Simulation summary

Si<sub>3</sub>H<sub>8</sub>(a) → SiH<sub>3</sub>SiH<sub>2</sub>(a) + SiH<sub>3</sub>(a) on Si-terminated NbSi<sub>2</sub>(10-12) with 7.8 adsorbed CH<sub>3</sub>O per nm², 1.53 nm² cell by harmonic transition-state theory on optB88-vdW//rev-vdW-DF2 (remark: the same calculation in rev-vdW-DF2 missed its lab check on clean surfaces' barriers; the surface itself rearranges; an adsorbed state may be short-lived; the layer rearranges into a higher form than its reference, and a lower one may exist; only an estimate, as no saddle converged) -> 300 °C reverse rate constant per site at unit coverages, log10(k/s⁻¹) 4.8